Calculated properties

slab model of the antipolar orthorhombic Pbca HfO₂ (211) surface (free-standing, 5 cation layers), indexed with a = 10.0 Å, b = 5.2 Å, c = 5.0 Å, coverage of 3 HF per 89 Å² on each surface; LDA on r²SCAN+rVV10 geometries (remark: not checked against measurements); surface formation energy (mean of both faces, relative to the crystal and free HF at 0 K): 0.28 J m⁻²; energy with respect to the bulk monoclinic (P21/c) phase and isolated HF at 0 K: 107.5 meV per cation; total energy of the corresponding bulk phase relative to the bulk m-phase (P21/c): 28.9 meV per cation; integral adsorption energy per HF, starting from the uncovered film (negative for exothermic uptake): -2.358 eV
Ir (430) in Fm-3m, unreconstructed (110) vicinal; RPBE on rescaled PBEsol geometries (remark: not checked against measurements); surface formation energy: 2.70 J m⁻²
freestanding (112)-oriented tetragonal ZrO₂ (P42/nmc) thin film with a thickness of 8 cation layers, Miller indices referred to a 3.6 × 3.6 × 5.2 Å cell, NH substituted for O, 1 per 37 Å² surface cell on each side; r²SCAN on r²SCAN+rVV10 geometries (remark: not checked against measurements); surface formation energy (mean of both faces, relative to the crystal and free NH3 and H2O at 0 K): 2.08 J m⁻²; relative energy (references: monoclinic P21/c bulk, free NH₃ and free H₂O, 0 K): 678.7 meV per cation
freestanding rutile-type GeO₂ (P42/mnm) nanosheet with (001) faces and a thickness of 10 cation layers, 2×2 slab model with a 78 Å² cross section, 4 HF added to each of its two faces; LDA on r²SCAN+rVV10 geometries (remark: not checked against measurements); surface formation energy (mean of both faces, relative to the crystal and free HF at 0 K): 0.40 J m⁻²; energy relative to bulk rutile (P42/mnm) and isolated HF at 0 K: 96.7 meV per cation; integral adsorption energy per HF, starting from the uncovered film (negative for exothermic uptake): -2.546 eV
slab model of the antipolar orthorhombic Pbca Hf₀.₅Zr₀.₅O₂ (100) surface (free-standing, 6 cation layers), indices defined for lattice constants 10.0, 5.2, 5.1 Å, hafnium and zirconium occupying alternate planes, double-sided adsorption with 1 HF per side in a 27 Å² cell; PBEsol on r²SCAN+rVV10 geometries (remark: not checked against measurements); surface formation energy (mean of both faces, relative to the crystal and free HF at 0 K): 0.49 J m⁻²; energy with respect to the bulk monoclinic (P21/c) phase and isolated HF at 0 K: 176.6 meV per cation; total energy of the corresponding bulk phase relative to the bulk m-phase (P21/c): 40.9 meV per cation
Ni (223) in Fm-3m, unreconstructed (111) vicinal; RPBE on rescaled PBEsol geometries (remark: not checked against measurements); surface formation energy: 1.87 J m⁻² [experiment: Ni (Fm-3m): mean surface energy = 1.94 J/m² (at melting point, in vacuum, zero creep)]
a free-standing (0001) film of 4 cation layers cut from hexagonal (P-3m1) La2O3, indexed on a 3.9 × 3.9 × 6.1 Å cell, 2×2 cell, with 1 × (O replaced by 2 F) on each face per 53 Å² cell; one-shot HSE06 on r²SCAN+rVV10 orbitals and geometries (remark: not checked against measurements; it may have no barrier to the lower form; only metastable); surface formation energy (mean of both faces, relative to the crystal and free HF and H2O at 0 K): 0.06 J m⁻²; energy relative to the bulk hexagonal (P-3m1) phase and free HF and H2O at 0 K: 24.1 meV per cation; surface reaction energy for HF on the bare film, per O swapped for 2 F with H₂O eliminated (negative if downhill): -2.216 eV; change in ionization potential relative to the bare film (from the bulk VBM, averaged over both surfaces): 0.03 eV
8-cation-layer unsupported (100) slab of anatase TiO₂ (space group I41/amd), (2×1) cell, peroxide-type oxygen coverage of 3 added O per 72 Å² on each side; PBEsol on r²SCAN+rVV10 geometries (remark: not checked against measurements); surface formation energy (mean of both faces, relative to the crystal and free O2 at 0 K): 1.06 J m⁻²; energy of the peroxide-bearing film minus that of the bare film and the O₂ consumed, per added O: 0.546 eV; absolute vacuum-level difference between the two surfaces: 0.00 eV
a free-standing (100) film of 6 cation layers cut from cubic (fluorite, Fm-3m) CeO2, at +2% biaxial strain, bare; LDA on r²SCAN+rVV10 geometries (remark: not checked against measurements); surface formation energy (mean of both faces, relative to the equally strained crystal): 1.87 J m⁻²; energy relative to the bulk cubic (fluorite, Fm-3m) phase without strain: 678.5 meV per cation; energy of the equally strained crystal that it was cut from relative to the bulk cubic (fluorite, Fm-3m) phase without strain: 83.3 meV per cation; absolute vacuum-level difference between the two surfaces: 0.00 eV